At the r2SCAN level, rubidium calcium tantalate (space group P4/mmm) (remark: has imaginary modes) shows an electronic permittivity of 3.84, a refractive index of 1.96, a birefringence of 0.098, a reflectance below the gap of 0.105, an electronic polarisability of 26.7 Å³ per formula unit and a highest polar longitudinal frequency of 930 cm-1.
According to HSE06, dibarium silicate (space group Pnma) has an electronic permittivity of 2.82, a refractive index of 1.68, a birefringence of 0.007, a reflectance below the gap of 0.064 and an electronic polarisability of 11.8 Å³ per formula unit. Measurements on it find a refractive index of 1.83 (at 589 nm, greatest principal value).
According to HSE06, Mg4Se3S (space group Pm-3m) has an electronic permittivity of 5.64, a refractive index of 2.38, a birefringence of 0.000, a reflectance below the gap of 0.166 and an electronic polarisability of 23.0 Å³ per formula unit.
According to r²SCAN+U and HSE06, CaVO2 (space group R-3m) has an electronic permittivity of 4.45, an ionic permittivity of 5.37, a refractive index of 2.11, a birefringence of 0.054, a reflectance below the gap of 0.127 and an electronic polarisability of 5.92 Å³ per formula unit.
At the PBEsol+U level, Ti4O3F9 (space group C2) (remark: has imaginary modes) shows an electronic permittivity of 4.18, a refractive index of 2.04, a birefringence of 0.663, a reflectance below the gap of 0.118, an electronic polarisability of 27.9 Å³ per formula unit and a highest polar longitudinal frequency of 926 cm-1.
According to r²SCAN and r²SCAN+rVV10, Ba2Bi2O2Se3 (space group C2/m) has an electronic permittivity of 8.07, an ionic permittivity of 31.1, a refractive index of 2.84, a birefringence of 1.017, a reflectance below the gap of 0.230 and an electronic polarisability of 39.7 Å³ per formula unit.
According to HSE06, β-LiErO2 has an electronic permittivity of 3.31, a refractive index of 1.82, a birefringence of 0.025, a reflectance below the gap of 0.084 and an electronic polarisability of 5.17 Å³ per formula unit.
At the r²SCAN+U and HSE06 level, NaNi(SO4)F (space group C2/c) shows an electronic permittivity of 2.55, a refractive index of 1.60, a birefringence of 0.040, a reflectance below the gap of 0.053, an electronic polarisability of 7.36 Å³ per formula unit and a highest polar longitudinal frequency of 1198 cm-1.
At the HSE06 level, the magnesium scandium hafnium sulfide MgSc2HfS6 (space group R3) shows an electronic permittivity of 6.50, a refractive index of 2.55, a birefringence of 0.021, a reflectance below the gap of 0.191 and an electronic polarisability of 32.5 Å³ per formula unit.
According to r2SCAN, Bi3TaO7 (space group P-1) has an electronic permittivity of 5.77, an ionic permittivity of 83.4, a refractive index of 2.40, a birefringence of 0.045, a reflectance below the gap of 0.170 and an electronic polarisability of 24.1 Å³ per formula unit.
According to r²SCAN and r²SCAN+rVV10, the magnesium mercury sulfide MgHg2S3 (space group Imm2) has an electronic permittivity of 6.53, an ionic permittivity of 7.50, a refractive index of 2.55, a birefringence of 0.089, a reflectance below the gap of 0.191 and an electronic polarisability of 22.7 Å³ per formula unit.
At the r2SCAN level, MgTiNi2Bi2 (space group I-42d) shows an electronic permittivity of 26.3, an ionic permittivity of 6.35, a refractive index of 5.13, a birefringence of 0.020, a reflectance below the gap of 0.454 and an electronic polarisability of 24.3 Å³ per formula unit.